DFT results

HSE06 ΔSCF on r²SCAN+rVV10 geometries gives a surface Mg atom (bonded to 5 O, and to Cl of the adsorbate; level with the adsorbate-free surface's top heavy atom) beside the adsorbed product of the step Si2Cl6 → SiCl3* + SiCl3* (SiCl3 = trichlorosilyl) on bare MgO(100) (coverage 0.71 per nm²) (remark: its lab check passed, but had no case like this; its calibration, in a metal, may not carry over; the product may have lower forms) a binding energy E$_{b}$ of the magnesium 2p3/2 level with respect to the vacuum level of the surface without adsorbates (calibrated to one measured line) of 54.09 eV.
r²SCAN ΔSCF on r²SCAN+rVV10 geometries gives a Mg atom (bonded to 2 C, and to 4 W of the surface) of intact adsorbed MgCp2 on bare W(110) (coverage 0.88 per nm²) (remark: its lab check passed, but had no case like this; partly dissociated, with a bond stretched by over 18%; its calibration, in a metal, may not carry over) a BE(Mg 2p3/2) relative to the Fermi edge with single-line experimental calibration of 49.78 eV.